First-principles data

## SbSeO [#5]
HLE17 results
mean electron effective mass: 0.47 electron masses